| compound | system | method | remark | core-level O 1s binding-energy shift (relative to O bonded to C in gaseous CoCp(CO)2, after adding the adsorbate-free surface's work function) [eV] | initial-state part of the O 1s shift (relative to O bonded to C in gaseous CoCp(CO)2, after adding the adsorbate-free surface's work function) [eV] | final-state (screening) part of the O 1s shift (relative to O bonded to C in gaseous CoCp(CO)2, after adding the adsorbate-free surface's work function) [eV] |
|---|---|---|---|---|---|---|
| O-covered Mo(110) (0.50 ML, threefold sites, 2×1) | O atom (bonded to C, and to Mo of the surface) of intact adsorbed CoCp(CO)2, coverage 0.89 per nm² | r²SCAN ΔSCF on r²SCAN+rVV10 geometries | not checked against measurements | -2.62 | 0.59 | -3.21 |